Simulation summary

Zn₃Cu₂Ni in P3̄m1, platinum on the copper site (site 3 of 3), on 1 of 12 sublattice sites; MS-B86bl; electronic density of states near the Fermi level (within about 0.4 eV) 0.356 states/eV per atom